Calculated properties

We ran HSE06 on Rb2MgClBr3 (space group Immm) and found that its mean electron effective mass is 0.36 m_e.